CH3CH(CH3)C(CH3)CH3* dissociation to CH3C(CH3)C(CH3)CH3* + H* at the (0001) surface of ruthenium | optB88-vdW//rev-vdW-DF2 (remark: not checked against measurements) | reaction energy (each species adsorbed separately): -0.41 eV
clean Mo(110), reaction C2H5O* + H2O → EtOH + OH* at a full inhibitor layer of ethanol (bound by EtOH → C2H5O* + ½ H2; 5.9 per nm²), supercell area of 1.54 nm² | RPBE//r²SCAN+rVV10 (remark: r2SCAN+rVV10 missed its lab check on layers' densities and losses; the reference surface relaxed to a lower form) | reaction energy (from the separated reactants to the adsorbed products): -0.02 eV | reaction energy (from the separated reactants to the separated products): -0.51 eV | reaction energy (from the separated reactants to the separated products, with the surface annealed): -0.70 eV | desorption energy of the gaseous product: -0.49 eV